Crystal, Space group, Case, Theory, Result
HfMgH4, "R-3m, no. 166", spin-orbit: if heavy, "the Boltzmann equation for a metal (on r2SCAN's electron-phonon coupling, with PBEsol's spin-orbit correction)", "phonon-limited electrical resistivity at 300 K (r2SCAN, including any spin-orbit correction) 18.43 micro-ohm cm; ρ_ph(300 K) along the most conductive axis 12.88 micro-ohm cm; resistivity anisotropy ρ_max/ρ_min 10.27; conduction-electron mean free path at 300 K calculated with r2SCAN plus any correction for spin-orbit interaction 11.3 nm; Drude relaxation time at 300 K (r2SCAN, with any spin-orbit correction) 11.4 fs; r2SCAN resistivity of a square wire of width 8 nm at 300 K, including any spin-orbit correction 25.0 micro-ohm cm"
BaNb6S8, P-6, -, PBEsol, formation energy -1.3 eV/atom
(100)-oriented lead(IV) sulfide surface, "Pa-3, no. 205", -, r2SCAN+rVV10, ionization potential (IP) 4.5 eV
Na2NiC4, C2/m, -, HSE06, computed bandgap energy 2.3 eV
Mo2SiSe2S4, P-3m1, -, optB86b-vdW, net magnetization 0.0 Bohr magnetons per atom
YLaO2Te, "I4mm, no. 107", temperature: 300, r²SCAN, r2SCAN BTE lattice thermal conductivity along c at 300 K 2.32 W m⁻¹ K⁻¹
Ta4InBa3O12, "Im-3m, no. 229", -, r²SCAN, formation energy -3.0 eV/atom
BeB2O4, "Pna21, no. 33", -, r²SCAN, ion-clamped dielectric constant (r²SCAN) 2.94